Calculated properties

1. hydroxylated monoclinic HfO2(-111), with 2.3 terminal OH and 2.3 bridging OH per nm², Hf atom (in HfI3; bonded to 3 I, and to 3 O of the surface) of reacted HfI4 (split into HfI3 (on Hf and O) and I (on Hf)), coverage 0.76 per nm²: r²SCAN ΔSCF on r²SCAN+rVV10 geometries (remark: not checked against measurements; other products may be lower; less sure for a transition metal in a compound) core-level Hf 4f7/2 binding-energy shift (relative to Hf bonded to 4 I in gaseous HfI4) -1.42 eV, initial-state part of the Hf 4f7/2 shift (relative to Hf bonded to 4 I in gaseous HfI4) -0.70 eV, final-state (screening) part of the Hf 4f7/2 shift (relative to Hf bonded to 4 I in gaseous HfI4) -0.72 eV
2. β-Si3N4(0001) with mixed NH2 (6.0 per nm²) and NH (6.0 per nm²) termination, reaction N-SiCl3* + N2H4 → N-SiCl2(NHNH2)* + HCl (co-reactant's ligand exchange; following N-H* + SiCl4 → N-SiCl3* + HCl; the grafted Si is bonded to one NH of the surface), slab model with a 1.50 nm² lateral cell: transition-state theory on HSE06-D3(BJ)//r²SCAN+rVV10 (remark: r2SCAN+rVV10 missed its lab check on barriers; the products lie above the transition state) log10 of the rate of crossing the barrier in s⁻¹ (from the gas at 1 Torr, per free site, 100 °C) -1.4, log10 of the rate of crossing the barrier in s⁻¹ (from the gas at 1 Torr, per free site, 200 °C) -1.0, log10 of the rate of crossing the barrier in s⁻¹ (from the gas at 1 Torr, per free site, 300 °C) -0.6, log10 of the rate of crossing the barrier in s⁻¹ (from the gas at 1 Torr, per free site, 400 °C) -0.4, log10 of the rate constant of crossing the barrier in s⁻¹ (from the adsorbed state, 100 °C) 4.2, log10 of the rate constant of crossing the barrier in s⁻¹ (from the adsorbed state, 200 °C) 6.2
3. amorphous SiO2 surface with F at an areal density of 4.1 atoms/nm², C atom (in C4H8O; bonded to 2 H and 2 C; one of 2 alike) of reacted butanal (inserted into a surface Si-O bond), coverage 0.69 × 10¹⁴ cm⁻²: PBEsol ΔSCF on r²SCAN+rVV10 geometries (remark: not checked against measurements; one small patch, and a learned potential made the glass; the surface is metastable, as it has a lower form; other products may be lower) core-level C 1s binding-energy shift (relative to C bonded to 2 H and 2 C in gaseous butanal, 1.50 and 1.52 Å from its heavy neighbours) -0.82 eV
4. amorphous In-Ga oxide (In:Ga = 2:1), O atom (bonded to 3 In and 1 Ga; 3.51 Å from the defect) at an O vacancy holding one H (charge +1; as H on metal; the missing O was bonded to 2 In and 1 Ga; nearest metals In at 2.0 Å, In at 2.1 Å, Ga at 2.8 Å, In at 3.1 Å and Ga at 3.2 Å): HSE06 on r²SCAN geometries (remark: such values missed their lab check; a learned potential made the glass; includes a lasting rearrangement of the glass) quadrupole coupling C_Q of ¹⁷O -3.16 MHz
5. gaseous CrO2(OH)⁺, singlet, cation of: hydroxodioxochromium: ωB97X-D3(BJ) Hirshfeld charge on the Cr atom 1.17 e, Hirshfeld charge on each lone O on the central Cr -0.11 e, Hirshfeld charge on the hydroxo ligand 0.06 e
6. SiH4 adsorbate on bixbyite Y2O3(111) bearing 9.3 F per nm² from fluorination, molecularly adsorbed at 0.52 per nm²: r²SCAN+rVV10 (remark: one of several forms of this termination) deformation energy of the surface 0.24 eV, deformation energy of the adsorbate 0.79 eV, interaction energy of the deformed adsorbate and surface -1.42 eV, nonlocal dispersion term of the adsorption energy -0.20 eV, zero-point energy change on adsorption 0.07 eV, highest harmonic wavenumber of the adsorbate 2090 cm-1
7. one HF molecule on free-standing graphene with a six-atom hole (one ring) whose 6 rim atoms are replaced by N: rev-vdW-DF2 on r²SCAN+rVV10 geometries (remark: r2SCAN+rVV10 missed its lab check on the few such cases measured) adsorption energy (in its physisorption well, negative if bound) -0.530 eV
8. CH3CHCH2 adsorbed on Si-terminated IrSi(011) (axes b < a < c): rev-vdW-DF2 shortest bond from adsorbate C to surface Si 1.88 Å, shortest bond from adsorbate C to surface Ir 2.21 Å, longest C-H bond length within the adsorbate 1.11 Å, longest C-C bond length within the adsorbate 1.54 Å